| crystal | space group | system | functional | remark | result |
|---|---|---|---|---|---|
| MgZr₂Au₃ | - | slab cut parallel to the (101) plane, about 12 Å thick ({301} on the underlying tetragonal axes), with Ag for the outermost Au | PBEsol | - | avg. NN distance rNN 2.838 Å; distance between the outermost atomic planes 11.09 Å; minimum distance d_min from a substitution site to any atom in the rest of the slab 2.896 Å |
| ZrIr₇ | Fm3̄m, No. 225 | neutral iridium vacancy defect (next to 12 Ir), 32-atom cell, Ir-rich | r²SCAN | doubtful | defect formation energy 2.63 eV |
| Ba₄ZnCdAs₂Sb₂ | Cm, No. 8 | - | BLYP+D3(BJ) | doubtful: the gap is so narrow that the bands may be inverted | reciprocal of the direction-averaged inverse hole effective mass 0.245 m₀ |
| MgLa₄Ru | F4̄3m, No. 216 | - | r²SCAN | - | formation energy from the elements -0.24 eV atom⁻¹ |